DFT results

Task: estimate the DFT (r2SCAN) result for K2PbSnGeSe4 in Cm, no. 8.
Answer: ΔHf -0.79 eV atom⁻¹

Task: estimate the B1WC result for InGeP in P3m1, no. 156.
Answer: calculated direct gap Eg,dir 0.792 eV

Task: estimate the DFT (LDA) result for HfSnMgN in Cmcm.
Answer: calculated band-gap energy 0.00 eV

Q: What does DFT-PBEsol give for Rh3Ni in P63/mmc, no. 194 (at 8 GPa)?
A: The unit-cell parameter a is 5.237 angstrom, the lattice constant c is 4.230 angstrom, the ρ_calc is 12.14 g cm⁻³ and the average nearest-neighbor distance is 2.583 angstrom.

Q: What does DFT (r2SCAN) give for Ti7Ni6 in R-3m, no. 166 (+0.75% biaxial strain in the (0001) plane)?
A: The out-of-plane strain normal to (0001) is -0.698 %.

Task: estimate the OFR2 result for Ga8As3Sb5 in R3m (remark: doubtful: it includes the strain energy of another functional's geometry).
Answer: ΔHf -0.23 eV atom⁻¹

Q: What does TASK give for ScCuSe2 in R-3m, no. 166?
A: The orientationally averaged effective hole mass (harmonic average) is 0.465 m_0.

Q: What does GW (G0W0 from PBEsol) give for ScAlO3 in P63/mmc, no. 194?
A: The calculated band-gap energy is 5.04 eV.

Task: estimate the hybrid DFT (HSE06) result for NaBaZnSb in F-43m.
Answer: ρ_calc 4.540 g cm⁻³, average nearest-neighbor distance 3.456 angstrom, unit-cell parameter a 7.981 angstrom and average Zn-site bond length (8 nearest neighbors) 3.456 angstrom

Task: estimate the DFT (r2SCAN) result for CrAuSe4 in P2/m, no. 10 (spins up-up-down).
Answer: net spin moment 0.17 μB/atom

Task: estimate the DFT (r2SCAN) result for Sc2Sb2Se3Te3 in Imm2, no. 44.
Answer: ΔHf -0.67 eV atom⁻¹

Task: estimate the HSEsol result for BaCaTi2O6 in Cm, no. 8.
Answer: calculated direct gap Eg,dir 3.785 eV

Q: What does hybrid DFT (HSE06) give for Y3Ni4Ge4 in Immm, no. 71?
A: The mean atomic volume is 16.6 Å^3/atom.

Q: What does DFT (LDA) give for KAg2PCl6 in R3 (remark: doubtful: it includes the strain energy of another functional's geometry)?
A: The ΔHf is -0.89 eV atom⁻¹.

Q: What does DFT-PBEsol give for Co2CuNi2Al5 in Amm2?
A: The ρ_calc is 6.131 g cm⁻³, the average nearest-neighbor distance is 2.459 angstrom, the unit-cell parameter a is 2.844 angstrom, the b is 4.063 angstrom, the lattice constant c is 20.33 angstrom and the average Cu-site bond length (14 nearest neighbors) is 2.663 angstrom.

Q: What does HSE06@PBE give for hexagonal K3Bi in P63/mmc (at 2 GPa)?
A: The calculated direct gap Eg,dir is 0.857 eV.

Q: What does PET-MAD-S 1.6 (machine-learned potential) give for KCdFBrCl in P1, no. 1?
A: The polycrystalline shear wave velocity is 1.192 km/s and the Debye temperature ΘD from the average sound velocity is 133.2 K.

Task: estimate the HSE03 result for WAl12 in Im-3.
Answer: electronic density of states near the Fermi level (within about 0.4 eV) 0.278 states/eV per atom

Task: estimate the v2-sregTM result for Nb6InGa in Pm-3 (+2.4% uniaxial strain along [111]) (remark: doubtful: the cells may differ in a second way, such as a distortion that only some of them made, so their differences needn't come from the stated change).
Answer: electronic density of states near the Fermi level (within about 0.2 eV) 1.341 states/eV per atom

Task: estimate the DFT-PBEsol result for WPt4 in I4/m, no. 87 (+1.2% biaxial strain in the (110) plane).
Answer: mean atomic volume 15.2 Å^3/atom

Q: What does rev-vdW-DF2 give for Bi3S3O2 in I4/mmm, no. 139?
A: The ΔHf is -0.88 eV atom⁻¹.

Q: What does DFT (r2SCAN) give for Fe2CrCSn in P4/mmm, no. 123?
A: The mean atomic volume is 12.4 Å^3/atom.

Q: What does WC give for MgSc2Ir in P4/mmm, no. 123?
A: The mean atomic volume is 20.0 Å^3/atom.

Task: estimate the r2SCAN+D3(BJ) result for SiCl3 in R-3, no. 148 (at 1.5 GPa).
Answer: mean atomic volume 25.2 Å^3/atom